First-principles data

## anatase TiO₂ supercell of 16 formula units with 1 Er and 1 Ta substituting for Ti, lowest arrangement found, stress-free, space group P1
r2SCAN+rVV10 results
remark: not checked against measurements
smallest unit-cell parameter: 3.804 Å
median cell edge length: 3.805 Å
lattice constant along the longest crystallographic axis: 9.707 Å
volume per f.u.: 35.12 Å3
maximum displacement d_max from ideal sites: 0.23 Å